transition-state theory on HSE06-D3(BJ)//r2SCAN+rVV10 gives the reaction aniline → NHPh* + H* (by N-H scission, opening one of the surface's Si-Ge bonds) on Si0.5Ge0.5(100), with OH on each dimer's Si and H on its Ge, on alternate sides of the row (1.22 nm² cell, gas at 10 Pa) (remark: r2SCAN+rVV10 missed its lab check on sticking probabilities; a higher saddle may lie on the way; one random arrangement of the alloy) an Arrhenius activation energy for reaction from the adsorbed state (250 °C) of 0.95 eV, a decadic logarithm of the rate coefficient in s⁻¹ for reaction out of the adsorbed state at 250 °C of 2.9, a log10 of the backward rate constant (s⁻¹) at 250 °C of 1.8 and a log10(r_fwd / s⁻¹) per site at 250 °C, reverse reaction neglected of -3.4.